Calculated properties

compound, space group, system, method, volume [Å³ per atom]
Pb3MgSnSe5, R-3m, R-3m order with 33% unlike pairs, PET-OMat-S (machine-learned potential), 28